DFT results

NaCsSeCl6 (P312, #149); r2SCAN+rVV10; mean electron effective mass 6.00 electron masses
C2H6BiN9OS (P-1, #2); r2SCAN+rVV10; electrons per atom (filled shells, O 2p) 4.8; band centre from the valence band top (filled shells, O 2p) -3.56 eV; electrons per atom (filled shells, N 2p) 3.2; band centre from the valence band top (filled shells, N 2p) -4.61 eV; electrons per atom (filled shells, H 1s) 0.6; band centre from the valence band top (filled shells, H 1s) -5.61 eV
GaRhMg (P-62m, #189); r2SCAN; electrons per atom (filled shells, Rh 4d) 8.7; band centre from the Fermi level (filled shells, Rh 4d) -2.44 eV; electrons per atom (filled shells, Ga 4s) 1.2; band centre from the Fermi level (filled shells, Ga 4s) -6.99 eV; electrons per atom (filled shells, Ga 4p) 2.4; band centre from the Fermi level (filled shells, Ga 4p) -3.62 eV
Cu3GeS4 (I-42m, #121); r2SCAN; bulk modulus 87 GPa
Cr2As (P-62m); r2SCAN; mean Bader basin volume (Cr) 12.4 Å³; mean Bader basin volume (As) 21.0 Å³
C9H12O3S (P2_1, #4); r2SCAN+rVV10; nearest neighbours (H–O) 0.98 Å; nearest neighbours (C–H) 1.08 Å; nearest neighbours (C–O) 1.22 Å; nearest neighbours (C–C) 1.37 Å; nearest neighbours (C–S) 1.72 Å
Na2Sc2ThTe6 (C2/m); r2SCAN+rVV10; field gradient Vzz (Na) -0.099 ×10²¹ V/m²; field gradient's asymmetry (Na) 0.59; quadrupole coupling size (Na) 0.248 MHz; highest NQR line (Na) 0.131 MHz; field gradient Vzz (Sc) -0.39 ×10²¹ V/m²; field gradient's asymmetry (Sc) 0.66
FeLi6H8 (Fm-3m, #225); r2SCAN; nearest neighbours (Fe–H) 1.64 Å; nearest neighbours (Li–H) 1.95 Å
ZrTi3Zn8 (P3m1); r2SCAN; states at the Fermi level per eV per atom of its element (Zr 4d) 0.91; states at the Fermi level per eV per atom of its element (Ti 3d) 1.02; states at the Fermi level per eV per atom of its element (Zn 3d) 0.015
Sn2Hf5C3 (R-3m, #166); r2SCAN; theoretical band gap 0.0 eV
AlFe8TaZr2 (R3m, #160); HSE06; theoretical band gap 0.0 eV
GaMoHf (Imma, #74); r2SCAN; volume 17 Å³ per atom
GaIrCl6 (C2); r2SCAN+rVV10; volume 22 Å³ per atom
Hf4GeC2As (P-6m2, #187); r2SCAN; plasma frequency 3.59 eV; rms Fermi velocity 5.22 ×10⁵ m/s; resistivity times mean free path 21.0 ×10⁻¹⁶ Ω m²; lowest plasma frequency 2.16 eV; highest plasma frequency 4.12 eV; resistivity times mean free path along best axis 16.3 ×10⁻¹⁶ Ω m²
strontium peroxide (SrO2) (Immm, #71); r2SCAN; quadrupole coupling size (O) 18.7 MHz; highest NQR line (O) 5.61 MHz
InFeHf2 (P4/mmm, #123); r2SCAN; volume 19 Å³ per atom